When KAc3Te4 (space group P63/mmc) is calculated with r2SCAN+rVV10, the incompressibility is 37 GPa.
When C4S6 (space group P21/c) is calculated with r2SCAN+rVV10, the incompressibility is 14 GPa.
We ran r2SCAN+rVV10 on CdGe11Se12 (space group Pmc21) and found that its incompressibility is 28 GPa.
When NiCu2Be3 (space group P-3m1) is calculated with DFT-r2SCAN, the incompressibility is 167 GPa.
We ran DFT-PBEsol on Th6N5F (space group C2/m) and found that its incompressibility is 173 GPa.
When KGa2AsS2 (space group P-4m2) is calculated with r2SCAN+rVV10, the incompressibility is 49 GPa.
We ran DFT-r2SCAN on Co4Ge (space group R-3m) and found that its incompressibility is 188 GPa.
When Bi8Ge3O18 (space group P1) is calculated with DFT-r2SCAN, the incompressibility is 57 GPa.
We ran DFT-r2SCAN on AgZn2IrO4 (space group P-3m1) and found that its incompressibility is 163 GPa.
When La2FeB10 (space group Pbam) is calculated with DFT-r2SCAN, the incompressibility is 183 GPa.
When Lu2AgZn (space group Fm-3m) is calculated with DFT-r2SCAN, the incompressibility is 79 GPa.
When Li10Zn8N9 (space group P31m) is calculated with DFT-r2SCAN, the incompressibility is 121 GPa.